First-principles data

crystal  symmetry  method  remark  mixing energy relative to Fr2BaSrF6 and Cs2BaSrF6 in the Fm-3m structure [meV atom⁻¹]
FrCsBaSrF6  No. 216  HSE06 hybrid DFT  doubtful: it includes the strain energy of another functional's geometry  0.085